Simulation summary

Gd3In5 in Cmcm was studied in r2SCAN meta-GGA, where its stiffness matrix element C11 equals 105 GPa, its stiffness matrix element C12 equals 44.5 GPa, its stiffness matrix element C13 equals 38.2 GPa, its stiffness matrix element C22 equals 99.4 GPa, its stiffness matrix element C23 equals 38.6 GPa and its stiffness matrix element C33 equals 101 GPa.

Ga2PdSr2 in C2/m was studied in r2SCAN meta-GGA, where its stiffness matrix element C44 equals 18.5 GPa, its stiffness matrix element C55 equals 23.5 GPa, its stiffness matrix element C66 equals 16.3 GPa, its stiffness matrix element C15 equals 0.6 GPa, its stiffness matrix element C25 equals 7.0 GPa and its stiffness matrix element C35 equals -3.7 GPa.